Calculated properties

Formula	Space group	Case	Method	Tuned share of exact exchange at short range [%]	Spread of the Wannier function that it's tuned on [Å²]
Bi4La2O9	C2	-	an optimally tuned hybrid (PBE-based)	14.0	1.94
HfNaO6SbSr	F-43m	-	an optimally tuned hybrid (PBE-based)	27.4	0.95
wurtzite-derived MoN4Zn3	-	-	an optimally tuned hybrid (PBE-based)	15.2	1.77
CuGaSSe	I212121	-	an optimally tuned hybrid (PBE-based)	25.5	3.83
Ag2KPS4	I-42m	permittivity: HSE06	an optimally tuned hybrid (PBE-based, from HSE06's permittivity)	30.0	3.04
GeO14Ti3Y4	R-3m	-	an optimally tuned hybrid (PBE-based)	24.6	1.10
ordered CuGaTe1.5S0.5	C2	-	an optimally tuned hybrid (PBE-based)	28.8	3.23
Se2Zn	P-421m	-	an optimally tuned hybrid (PBE-based)	32.8	2.63
Cd2CuGaTe4	I-42m	-	an optimally tuned hybrid (PBE-based)	32.1	3.44
In2TeSe4	I4/m	-	an optimally tuned hybrid (PBE-based)	22.8	4.35
BFN2Sr2	Pnma	-	an optimally tuned hybrid (PBE-based)	28.6	3.68
Si19Te8	R3c	-	an optimally tuned hybrid (PBE-based)	25.7	2.75